Calculated properties

CrSr3SbO7 (I4mm) / r2SCAN+U / CBM effective mass: 0.62 m_e
bismuth titanium niobium oxide Bi3TiNbO9 (P21) / r²SCAN / CBM effective mass: 1.40 m_e
NbVO4 (Cmm2) / r2SCAN+U / CBM effective mass: 1.00 m_e
calcium uranium oxide CaUO3 (Pmma) / r2SCAN+U / CBM effective mass: 0.99 m_e
sodium lithium niobium oxide NaLiNb2O4 (P-3m1) / r²SCAN / CBM effective mass: 2.30 m_e
RuLiCl2F4 (P-421m) / r2SCAN+rVV10 / CBM effective mass: 10.00 m_e
barium lead telluride Ba3PbTe4 (Pmmm) / r2SCAN+rVV10 / CBM effective mass: 0.22 m_e
cesium calcium tin sulfide Cs2CaSn2S4 (C2/m) / r2SCAN+rVV10 / CBM effective mass: 0.52 m_e
CsAs3O8 (C2/c) / r²SCAN / CBM effective mass: 0.52 m_e
cesium scandium fluoride Cs2ScF5 (P4/mmm) / r²SCAN / CBM effective mass: 4.40 m_e
NaLa2(CO3)3F (P-6m2) / r²SCAN / CBM effective mass: 4.80 m_e
C14H13NO (Pc) / r2SCAN+rVV10 / CBM effective mass: 2.40 m_e
K3CuCl5 (Ibam) / r2SCAN+rVV10 / CBM effective mass: 35.00 m_e
AgYBaSeS2 (Cmcm) / r2SCAN+rVV10 / CBM effective mass: 0.79 m_e
sodium cobalt oxide Na3CoO4 (Fmm2) / r2SCAN+U / CBM effective mass: 7.80 m_e
MgZnW2N4 (P-3m1) / r²SCAN / CBM effective mass: 0.59 m_e
C11H14OS (P-1) / r2SCAN+rVV10 / CBM effective mass: 6.40 m_e
AgSnBr3 (P21/m) / r2SCAN+rVV10 / CBM effective mass: 0.52 m_e
KNd2CuS4 (Cmcm) / r²SCAN / CBM effective mass: 0.64 m_e
CaGe2VO7 (C2) / r2SCAN+U / CBM effective mass: 8.80 m_e
chalcopyrite CuInSe2 (I-42d) / HSE06 with spin–orbit coupling / CBM effective mass: 0.09 m_e [experimental value: electron mass 0.09 m_e (approximate)]
Sc2Na3SbS6 (C2/m) / r²SCAN / CBM effective mass: 1.40 m_e
BaBOF3 (P21/c) / r²SCAN / CBM effective mass: 0.55 m_e
intermetallic Ta4Pt5Sn5 (I-4) / r²SCAN / CBM effective mass: 1.00 m_e